formula; space group; system; theory; remark; result
SnGe₁₁; P31m; V_Ge× (site 5 of 5), 36-site supercell; r2SCAN; -; calculated E_gap (HOMO-LUMO) 0.000 eV
Ag₂CdSiS₄; I-42m; -; r2SCAN; -; direction-averaged hole mass m_h (harmonic mean) 0.973 mₑ
Zr₁₀Ga₃Bi₃; P-62m; -; r2SCAN; -; heat of formation -0.54 eV/atom
CrAu12In3; P4/mmm; neutral In vacancy (site 1 of 2), 32-atom cell; r²SCAN+rVV10; doubtful; total magnetization of the cell 8.601 μ_B